Calculated properties

Within r2SCAN+rVV10, PdSnTe2 (space group P21/m) is found to have an average DOS within approximately ±0.4 eV of the Fermi level of 0.402 states/eV per atom.
NbAl5 (space group P6322) was studied in PBEsol (remark: doubtful), where its average DOS within approximately ±0.4 eV of the Fermi level equals 0.497 states/eV per atom.